{"compound": "Co5PtFeMn", "space_group": "No. 47", "system": "-1.2% uniaxial strain along [001]", "method": "PBEsol", "longest distance from Co to its first shell of neighbours [Å]": 2.628, "mean transverse strain [%]": 0.244}
{"compound": "AlGaNSb", "space_group": "No. 25", "method": "r²SCAN", "density of states within about 0.2 eV of the Fermi level [states/eV per atom]": 0.272, "mean Fermi velocity [10⁵ m/s]": 7.852}
{"compound": "orthorhombic GeS", "space_group": "Pnma", "method": "LDA", "lowest optical phonon at the zone centre (negative if imaginary) [cm⁻¹]": 49.48}
{"compound": "ordered Sn0.25Si0.75O2", "space_group": "No. 65", "system": "+2% biaxial strain in the (001) plane, other dimensions held", "method": "PBE", "calculated band gap [eV]": 2.7}